With PBEsol, we obtain for trigonal ZnCdSnO3 (P3m1) a DOS near E_F (about ±0.4 eV) of 0.065 states/eV per atom.
Calculations on Sn2S2SeTe (P3m1) (-1% uniaxial strain along [0001]) with revPBE+D3(BJ) yield a DOS near E_F (about ±0.4 eV) of 0.256 states/eV per atom.
Calculations on monoclinic Zr2HfN3 (P2_1/m) with PBEsol yield a DOS near E_F (about ±0.4 eV) of 0.319 states/eV per atom.
With r²SCAN+rVV10, we obtain for tetragonal Pt3Co2Si10 (I4/mmm) a DOS near E_F (about ±0.4 eV) of 0.173 states/eV per atom.
Calculations on tetragonal Ta3SbSe10 (P4mm) with PBEsol yield a DOS near E_F (about ±0.4 eV) of 0.380 states/eV per atom.
With LDA, we obtain for WMo7N8 (P3m1) (+0.5% biaxial strain in the (0001) plane) a DOS near E_F (about ±0.4 eV) of 0.380 states/eV per atom.
Calculations on delta-MoN (P63mc) with optB88-vdW yield a DOS near E_F (about ±0.4 eV) of 0.397 states/eV per atom.
With AM05, we obtain for orthorhombic W3O8 (Cmmm) a DOS near E_F (about ±0.4 eV) of 0.312 states/eV per atom.
With PBE, we obtain for rhombohedral V2Ti4ZrN7 (R3m) a DOS near E_F (about ±0.4 eV) of 0.535 states/eV per atom.
Calculations on orthorhombic V3TaO8 (Cmmm) (+1.6% biaxial strain in the (100) plane) with PBEsol (remark: doubtful: the average over energy may be far from the value at the Fermi level itself, and can even change the other way) yield a DOS near E_F (about ±0.4 eV) of 0.460 states/eV per atom and a spin polarization near E_F of 94.54 %.
With PBE, we obtain for NiCu (Fdd2) (remark: doubtful) a DOS near E_F (about ±0.4 eV) of 0.987 states/eV per atom and a spin polarization near E_F of -23.65 %.
Calculations on tetragonal RuTiO4 (P-42_1m) with AM05 yield a DOS near E_F (about ±0.4 eV) of 0.528 states/eV per atom.
With PBE+D3(BJ), we obtain for trigonal InCuI4 (P-3m1) (remark: doubtful) a DOS near E_F (about ±0.4 eV) of 0.785 states/eV per atom.
With rev-vdW-DF2, we obtain for Ti3MoSe4Te4 (P3m1) a DOS near E_F (about ±0.4 eV) of 0.572 states/eV per atom.
With PBE, we obtain for TaNbC2 (R-3m) a DOS near E_F (about ±0.4 eV) of 0.339 states/eV per atom.
Calculations on hexagonal WVMo2S8 (P-6m2) with LDA yield a DOS near E_F (about ±0.4 eV) of 0.211 states/eV per atom, a maximum local spin moment of 0.000 Bohr magnetons and a spin polarization near E_F of -8.05 %.
With r²SCAN, we obtain for orthorhombic IrWO4 (Pmmm) (+1% uniaxial strain along [100]) a DOS near E_F (about ±0.4 eV) of 0.474 states/eV per atom.
With PBEsol, we obtain for rhombohedral Al10Cu4Ru (R-3m) (+2.4% biaxial strain in the (0001) plane, other dimensions held) a DOS near E_F (about ±0.4 eV) of 0.353 states/eV per atom, a ΔE vs. the undeformed cell of 12.97 meV atom⁻¹ and a ⟨σ_∥⟩ (tension positive) of 5.298 GPa.
With PBE, we obtain for orthorhombic Ta3HfSi8 (Amm2) a DOS near E_F (about ±0.4 eV) of 0.421 states/eV per atom.
With PBE, we obtain for monoclinic ordered Hf0.5Ti0.5WO4 (P2/m) (-1.2% biaxial strain in the (001) plane) a DOS near E_F (about ±0.4 eV) of 0.512 states/eV per atom.
With PBEsol, we obtain for VNbO4 (P-421m) (spins ferromagnetic) a DOS near E_F (about ±0.4 eV) of 0.380 states/eV per atom, a spin polarization near E_F of 74.81 % and a maximum local spin moment of 1.613 Bohr magnetons.
With LDA, we obtain for monoclinic ordered Hf0.25Ti0.75Si (P2_1/m) (P21/m order with 30% unlike pairs) a DOS near E_F (about ±0.4 eV) of 0.374 states/eV per atom and an E − E(Pm ordering) of 3.049 meV atom⁻¹.
Calculations on orthorhombic Sn4CuAg11 (Fmm2) (+1.5% biaxial strain in the (010) plane) with PBE yield a DOS near E_F (about ±0.4 eV) of 0.267 states/eV per atom, a ΔE vs. the undeformed cell of 2.982 meV atom⁻¹ and a ⟨σ_∥⟩ (tension positive) of 1.690 GPa.
Calculations on hP12-WB2 (+1% biaxial strain in the (10-10) plane) with LDA yield a DOS near E_F (about ±0.4 eV) of 0.292 states/eV per atom.